With r2SCAN, we obtain for Hf5CoSb2 (I4/mcm) a shear modulus of 57 GPa and a Young's modulus of 148 GPa.

Calculations on lithium vanadyl arsenate (LiVO(AsO4)) (P21/m) with r2SCAN+U yield a shear modulus of 39 GPa and a Young's modulus of 98 GPa.

With r2SCAN+rVV10, we obtain for RhGeTe (Pbca) a shear modulus of 80 GPa and a Young's modulus of 198 GPa.

With r2SCAN+U, we obtain for BaZn2V2O8 (P-3) a shear modulus of 20 GPa and a Young's modulus of 55 GPa.

With r2SCAN, we obtain for NiAl2 (Fm-3m) a shear modulus of 58 GPa and a Young's modulus of 151 GPa.

With r2SCAN, we obtain for Ta3NbC4 (Pm-3m) a shear modulus of 227 GPa and a Young's modulus of 555 GPa.

Calculations on tau-boride Nb2Co21B6 with r2SCAN yield a shear modulus of 108 GPa and a Young's modulus of 282 GPa.

With r2SCAN+rVV10, we obtain for Ag2CdIn2Sn (R3m) a shear modulus of 15 GPa and a Young's modulus of 42 GPa.

Calculations on Fe53P (R32) with r2SCAN yield a shear modulus of 52 GPa and a Young's modulus of 141 GPa.

With r2SCAN, we obtain for FeIrO4 (I41md) a shear modulus of 86 GPa and a Young's modulus of 229 GPa.

With r2SCAN+U, we obtain for CdCo15(CO3)16 (R-3) a shear modulus of 59 GPa and a Young's modulus of 154 GPa.

Calculations on La3PdCu5 (P-62m) with r2SCAN yield a shear modulus of 19 GPa and a Young's modulus of 52 GPa.

Calculations on GdCoSi (Pnma) with r2SCAN yield a shear modulus of 65 GPa and a Young's modulus of 159 GPa.

With r2SCAN, we obtain for Mg5In (R32) a shear modulus of 18 GPa and a Young's modulus of 47 GPa.

Calculations on FePt15Se16 (Fmm2) with r2SCAN yield a shear modulus of 24 GPa and a Young's modulus of 66 GPa.

With r2SCAN, we obtain for CaZrGe2O7 (C2/c) a shear modulus of 54 GPa and a Young's modulus of 141 GPa.

Calculations on HgAlI4 (P-1) with r2SCAN+rVV10 yield a shear modulus of 7 GPa and a Young's modulus of 17 GPa.

With r2SCAN, we obtain for Fe2CoSn3 (Cmmm) a shear modulus of 50 GPa and a Young's modulus of 127 GPa.

With r2SCAN, we obtain for brownmillerite-type dicalcium aluminate a shear modulus of 85 GPa and a Young's modulus of 217 GPa.

With r2SCAN+rVV10, we obtain for BiSc6Te5 (C2/m) a shear modulus of 34 GPa and a Young's modulus of 89 GPa.

With r2SCAN+rVV10, we obtain for CuTa2Te4 (P21/m) a shear modulus of 37 GPa and a Young's modulus of 95 GPa.

Calculations on gamma-Au5Zn8 (I-43m) with r2SCAN yield a shear modulus of 48 GPa and a Young's modulus of 129 GPa.

With r2SCAN, we obtain for NiCuSb2 (P-3m1) a shear modulus of 43 GPa and a Young's modulus of 114 GPa.

With r2SCAN+rVV10, we obtain for Na3LaO3 (Pm-3m) a shear modulus of 44 GPa and a Young's modulus of 112 GPa.